Simulation summary

formula  symmetry  method  result
Ca6NiN5  P63/mcm  r2SCAN and HSE06  wavenumber of the highest-lying longitudinal polar phonon 695 cm^-1
BaVO2(PO4)  P21/c, monoclinic  r²SCAN  high-frequency dielectric constant ε∞ 3.45; ionic dielectric constant 8.74; RI 1.86; linear birefringence 0.103; reflectance R (hν < Eg) 0.090; high-frequency polarizability α∞ 13.3 Å³ per formula unit